Formula & Space group & System & Functional & Remark & Result \\
\hline
amorphous SiO2 with 4.1 OH per nm² & - & reaction O-[C4H12NSi]* + AlMe3 → O-AlMe2* + [C4H12NSi]Me (AlMe3 = trimethylaluminium) at a full inhibitor layer of bis(dimethylamino)dimethylsilane (bound by SiMe2(NMe2)2 + H* → SiC4H12N* + C2H7N; 2.1 per nm²), 1.45 nm² cell, gas at 10 Pa & transition-state theory on optB88-vdW//r2SCAN+rVV10 & not checked against measurements; one patch of a glass that a learned potential made; other bonds change too; the slab has a lower form; with estimated vibrations & log10 of the site-normalized net reaction rate in s⁻¹ at 150 °C, with competing channels neglected -10.0; log10 of the site-normalized net reaction rate in s⁻¹ at 250 °C, with competing channels neglected -8.0; log10 of the site-normalized net reaction rate in s⁻¹ at 350 °C, with competing channels neglected -7.0 \\
Hf$_{0.5}$Zr$_{0.5}$O$_{2}$ (polar orthorhombic Pca2₁) doped with Y on 12.5% of the cation sublattice and charge-balanced by vacancies on 3.12% of O sites & - & film orientation (111), biaxial strain -2%, alloy model: one Hf$_{14}$Zr$_{14}$Y$_{4}$O$_{62}$ SQS, domain state: single, tensor axes: 1 = long axis, 3 = P direction from the fluorite reference & DFT-LDA & not checked against measurements & elastic constant C$_{11}$ 388 GPa; elastic constant C$_{22}$ 409 GPa; elastic constant C$_{33}$ 408 GPa; elastic constant C$_{23}$ 154 GPa; elastic constant C$_{13}$ 153 GPa; elastic constant C$_{12}$ 178 GPa \\
bare Ru(0001) & - & reaction MoCl5 → MoCl5* (between the inhibitors) at a full inhibitor layer of butanethiol (bound by BuSH → C4H9S* + ½ H2; 5.7 per nm²), less one molecule per cell,, 1.57 nm² cell, gas at 10 Pa & transition-state theory on r2SCAN+rVV10 & not checked against measurements; from a constrained structure, not a true saddle; the adsorbed precursor is ionized, so this holds only at about one per cell; the inhibitors move aside, over an unknown barrier; the top may be a constrained point on the way into the layer; with estimated vibrations & Arrhenius activation energy for reaction from the adsorbed state (400 °C) 0.40 eV; log10 of the prefactor of the reaction from the adsorbed state in s⁻¹ at 400 °C 12.2; log k (base 10, k in s⁻¹) for the surface reaction from the adsorbed state at 400 °C 9.2 \\
O-vacancy defect near the interface of an amorphous Al$_{2}$O$_{3}$ film on amorphous InGa$_{3}$Zn$_{2}$O$_{8}$ & - & layer: amorphous InGa$_{3}$Zn$_{2}$O$_{8}$, distance from interface 2: 1.6 Å, bonded atoms: 1 Ga + 2 Zn & HSE06 hybrid DFT & one site in one model & net spin polarization N↑ − N↓ in charge state +1 1 μ_B; minimum zinc–zinc separation across the vacancy in the +1 charge state 2.63 Å; largest Hirshfeld atomic magnetic moment, on Zn, in charge state +1 0.21 μ_B \\
surface-bound CH$_{3}$ on the (111) facet of rhodium & - & slab cell with a surface area of 1.01 nm² & rev-vdW-DF2 & at best metastable in rev-vdW-DF2; a forced packing, past saturation & surface work function at 12.9 adsorbates/nm² 4.37 eV; mean Bader charge per adsorbate at 12.9 per nm² -0.15 e \\
Mo & Im$\bar{3}$m & [100] tensile test at a constant confining pressure of 4 GPa, other stresses relaxed, stress and strain measured from the hydrostatically compressed state & RPBE & not checked against measurements & ideal tensile strength (first maximum of the true stress) 28.5 GPa; engineering strain at the peak of the tensile stress–strain curve 12.5 % \\
reaction Ti(C6H6)* → Ti(cyclo[CCHCHCHCHCH])* + H* on Al-terminated Al3Ti(110) & - & - & harmonic transition-state theory on RPBE//rev-vdW-DF2 & - & log10 of the forward rate coefficient in s⁻¹ at 200 °C -6.0; log10 of the forward rate coefficient in s⁻¹ at 300 °C -2.8; log10 of the forward rate coefficient in s⁻¹ at 400 °C -0.5; log10 of the backward rate constant in site⁻¹ s⁻¹ at 300 °C and unit coverages 5.3 \\
dissociation of CaH$_{2}$ into CaH and H in the gas phase & - & - & r2SCAN-D4//ωB97X-D3(BJ) & not checked against measurements & BDE at 0 K 2.45 eV \\
clean (111) surface of platinum & - & tetrakis(dimethylamido)hafnium adsorbed on a full inhibitor layer of trimethoxy(propyl)silane (bound by Si(nPr)(OMe)3 → SiC6H15O3* + ½ H2; 1.8 per nm²), 1.67 nm² periodic slab, gas held at 10 Pa & transition-state theory on rev-vdW-DF2//r2SCAN+rVV10 & not checked against measurements; with estimated vibrations & log10(equilibrium coverage) of the molecularly adsorbed species at 250 °C, as a fraction of sites and with reactions neglected -12.5 \\
hydroxylated α-Al$_{2}$O$_{3}$ (0001) facet with bridge-bonded OH at a surface concentration of 15.3/nm² & - & Mo atom (in F4Mo; bonded to 4 F, and to 3 O of the surface) of the adsorbed product of the step O-H* + O-MoF5* → (O)2MoF4* + HF (earlier: MoF6 binds at O-H and loses F as HF), adsorbed at an areal density of 0.73/nm² & r2SCAN on r2SCAN+rVV10 geometries & the product may have lower forms; less sure, as electrons probably drifted into a level that the hole pulls down & final-state partial charge on Mo from Bader analysis, including the charge of the core hole 2.69 e; Bader electrons gained by the adsorbate upon core-hole creation (overestimates the charge transfer) 0.87 \\
Ir & Fm-3m & N-O pair (interstitial N and O off-centre on a vacant Ir site), 108-site supercell, 3.11 Å apart, sharing no host neighbours, N beside 4 Ir, O beside 3 Ir & r2SCAN meta-GGA & not checked against measurements; may include binding to the vacancy beside O; the interaction reaches far, so further shells and periodic images may matter & binding energy E$_{b}$ (positive values indicate an attractive interaction) 0.368 eV \\
gas-phase dissociative electron attachment e⁻ + SiMe2(SH) → SiMe(SH) + CH3⁻ & - & - & PBE0-D3(BJ)//ωB97X-D3(BJ) & not checked against measurements & reaction threshold energy from thermochemistry at 0 K 2.42 eV \\
O-vacancy defect near the interface of an amorphous HfO$_{2}$ film on amorphous InGaZnO$_{4}$ & - & distance to interface 2 = 6.5 Å, in a-InGaZnO$_{4}$, nearest neighbors 1 × Ga, 1 × In, 1 × Zn & HSE06 hybrid DFT & one site in one model; a nearby site is lower; a lower state of another sort isn't counted; a lower structure may be missing; this method missed its lab check & spacing of the (q/q−1) and (q+1/q) charge transition levels, U_eff = ε(q/q−1) − ε(q+1/q), at q = +1 -1.07 eV \\
the gas-phase dissociative ionization e⁻ + HfF(NMe2)2 → HfF(NMe2)⁺ + NMe2 + 2 e⁻ & - & - & B2GP-PLYP-D3(BJ)//ωB97X-D3(BJ) & not checked against measurements & reaction threshold energy from thermochemistry at 0 K 10.32 eV \\
amorphous InGaZnO_x (In/Ga/Zn molar ratio 4/2/3) & - & O atom (bonded to 2 In and 2 Ga; to 1 In and 2 Ga without the defect; 3.97 Å from the defect) at an O vacancy (charge +2; the missing O was bonded to 1 In, 2 Ga and 1 Zn; nearest metals In at 2.2 Å, Ga at 2.2 Å, Ga at 2.4 Å, Zn at 3.1 Å and Ga at 3.2 Å) & LAK on r2SCAN geometries & such values missed their lab check; a learned potential made the glass; the structure isn't a minimum in HSE06 & C_Q(¹⁷O) 3.56 MHz \\
second transition state in the aqueous cleavage of the Si-F bond of SiH2(SiH3)-F (a cluster model of silicon after a halogen's etch) by acid hydrolysis with H3O⁺ & - & 3 further explicit waters, etchant at 1 mol/L, associative path; at this point: Si-F breaks and H transfer & ωB97M-V/SMD//B3LYP-D4 & - & Wiberg bond order (WBO) of the silicon–fluorine bond to the leaving group 0.23; q$_{IAO}$(central Si) 0.82 e; IAO charge on the leaving F -0.55 e \\
clean RuAl(110) surface & - & Cl atom (bonded to Al and 2 Ru of the surface) of reacted WOCl4 (split into Cl3OW (on Al and Ru) and Cl (on Al and Ru)), adsorbed at an areal density of 1.00/nm² & r2SCAN ΔSCF on r2SCAN+rVV10 geometries & its lab check passed, but had no case like this; other products may be lower & E$_{B}$(Cl 2p3/2) (E$_{F}$ = 0, calibrated to one experimental line) 198.62 eV \\
InGaZnO$_{4}$ & P2/m & oxygen–zinc divacancy ($\mathrm{V_{O}}$–$\mathrm{V_{Zn}}$), Ga and Zn ordered in rows, charge +1, spin 1/2, on the O site with 2 Ga and 2 Zn at a mean 1.99 Å, about C1 symmetry, nucleus: In with 6 O at 2.13 to 2.21 Å, 2.21 Å from the atom with the most spin & r2SCAN on HSE06 geometries & the isotropic part lacks core polarization & isotropic part of the ¹¹⁵In hyperfine interaction -126 MHz; axial hyperfine parameter b for indium-115 (with A∥ = a + 2b) -1.55 MHz \\
V_C near SiO$_{2}$/4H-SiC on the polar (0001) and (000-1) faces & - & Si-coordinated site (CN = 4) in 4H-SiC, d = 1.3 Å from interface 1, (0001) Si face in contact with SiO$_{2}$ & HSE06 hybrid DFT & one site in one model & net spin polarization N↑ − N↓ in charge state -1 1 μ_B; minimum silicon–silicon separation across the vacancy in the -1 charge state 2.60 Å; largest Hirshfeld atomic magnetic moment, on Si, in charge state -1 0.25 μ_B \\
W_3 on single-layer WSe$_{2}$ & - & lowest-energy isomer identified, without surface reaction & rev-vdW-DF2 & the same calculation in r2SCAN+rVV10 missed its lab check; rests on an intact structure that is metastable against reacting with the surface & cluster binding energy per atom vs. separated adatoms on the surface (positive = bound) 2.96 eV; energy cost of splitting off one atom as an isolated adatom 4.72 eV \\
α-AlF$_{3}$(01$\bar{1}$2) carrying one AlF$_{3}$ adspecies & - & reaction Al* + 3 F* + 2 pyridine(g) → AlF3(py)2(g) (py = pyridine) at the added Al atom (originally bonded to 5 F), 1.92 nm² slab cell & RPBE//r2SCAN+rVV10 & not checked against measurements & overall reaction energy per removed atom -0.12 eV \\
4H-SiC & - & boron-oxygen pair ($\mathrm{B_{C}}$–$\mathrm{O_{C}}$), 4H polytype, charge 0, spin 1/2, on the hexagonal site of C and the quasi-cubic site of C, about Cs symmetry, nucleus: Si with 4 C at 1.86 to 1.90 Å, 3.09 Å from the atom with the most spin, mean of 2 alike & PBEsol on HSE06 geometries & the isotropic part lacks core polarization & isotropic hyperfine constant a(²⁹Si) -33.5 MHz; anisotropic HF interaction constant b for ²⁹Si (defined by A∥ = a + 2b) -1.20 MHz \\
cyclo[CH$_{2}$CH$_{2}$CH$_{2}$CHCHCH]* → chd* + H* on Cu(111) & - & chd: 1,3-cyclohexadiene & optB88-vdW//rev-vdW-DF2 & not checked against measurements & reaction energy with each species adsorbed separately 0.29 eV \\
Hf$_{5}$ZnSb$_{3}$ & P6$_{3}$/mcm & at the r2SCAN equilibrium geometry & r2SCAN meta-GGA & - & ρ₀λ product along a (constant mean free path approximation) 27.4 ×10⁻¹⁶ Ω m²; ρλ along the c axis at constant λ 24.0 ×10⁻¹⁶ Ω m²; resistivity × mean free path (constant MFP, based on direction-averaged conductivity) 26.2 ×10⁻¹⁶ Ω m² \\
single Cl_Si defect 2.7 Å beneath the Si-terminated IrSi(011) surface & - & indexed with b < a < c & rev-vdW-DF2 & this method missed its lab check on pure metals; a whole plane shifted sideways, so it may depend on the slab's size & energy to replace one silicon atom with chlorine, referred to gaseous HCl less half a molecule of H$_{2}$ and to solid silicon 4.60 eV \\
pristine cobalt (0001) substrate & - & surface Co atom (bonded to 9 Co, and to Cl of the adsorbate; 0.1 Å above the adsorbate-free surface's top heavy atom; one of 3 alike) beside reacted AlMe2Cl (split into CH3Al (on Co), CH3 (on Co) and Cl (on Co)), adsorbed at an areal density of 1.19/nm² & PBEsol ΔSCF on r2SCAN+rVV10 geometries & its lab check passed, but had no case like this; other products may be lower; about the mean of a spin-split line & Co 2p3/2 BE shift from the substrate signal -0.20 eV \\
GaN & - & hydrogen-nitrogen pair ($\mathrm{H_{i}}$–$\mathrm{N_{i}}$), charge 0, atom: N with 1 H at 1.03 Å, 1 N at 1.44 Å and 2 Ga at 1.91 Å, part of the defect & r2SCAN meta-GGA & - & QTAIM atomic charge of N in the ground state -1.01 e; shift in the QTAIM atomic charge of N from its value in the defect-free crystal 0.60 e \\
ZrO$_{2}$ (polar orthorhombic Pca2₁) doped with Gd on 6.25% of the cation sublattice and charge-balanced by vacancies on 1.56% of O sites & - & coherent with the (001) plane of the polar phase at +2% biaxial strain, in its own most stable orientation, one SQS supercell (Zr$_{30}$Gd$_{2}$O$_{63}$) & r2SCAN+rVV10 & - & effective coordination of Gd atoms 6.9; average bond length l$_{av}$ of Gd 2.338 Å; effective coordination of Zr atoms 6.5; average bond length l$_{av}$ of Zr 2.150 Å; effective coordination of O atoms 3.3; average bond length l$_{av}$ of O 2.156 Å \\
GaAs & F$\bar{4}$3m & interstitial He atom at an intrinsic stacking fault (ISF) on (111), charge state 0 & PBEsol on rescaled r2SCAN geometries (VASP) & not checked against measurements & segregation energy for the most stable site in the planar fault, with negative values meaning binding -0.171 eV \\
amorphous Si3N4 with 4.3 NH2 and 4.3 NH per nm² & - & bis(2,4-dimethylpentadienyl)ruthenium adsorbed on a full inhibitor layer of acetylacetone (enol) (bound by Hacac + NH2* → C5H7O2* + NH3; 3.4 per nm²), 1.16 nm² cell & transition-state theory on HSE06-D3(BJ)//r2SCAN+rVV10 & not checked against measurements; one patch of a glass that a learned potential made; the slab has a lower form; with estimated vibrations & log10 of the rate coefficient for molecular desorption in s⁻¹ at 150 °C 11.8 \\
2×1-reconstructed Si(100) with both atoms of each dimer terminated by one H apiece & - & acetic acid adsorbed, in-plane cell area 1.18 nm² & transition-state theory on optB88-vdW//r2SCAN+rVV10 & not checked against measurements & log10 of the rate coefficient for molecular desorption in s⁻¹ at 150 °C 12.1; log10 of the rate coefficient for molecular desorption in s⁻¹ at 250 °C 12.8 \\
clean (110) surface of tungsten & - & reaction MoOF4 → MoF4* + O* at a full inhibitor layer of (dimethylamino)trimethylsilane (bound by SiMe3(NMe2) → SiC5H14N* + ½ H2; 2.0 per nm²), less one molecule per cell,, 1.48 nm² periodic slab, gas held at 10 Pa & transition-state theory on optB88-vdW//r2SCAN+rVV10 & not checked against measurements; from a constrained structure, not a true saddle; its electronic state is in doubt; with estimated vibrations & log10 of the site-normalized net reaction rate in s⁻¹ at 250 °C, with competing channels neglected 4.2; log10 of the site-normalized net reaction rate in s⁻¹ at 400 °C, with competing channels neglected 4.1; log10 of the site-normalized net reaction rate in s⁻¹ at 550 °C, with competing channels neglected 3.9 \\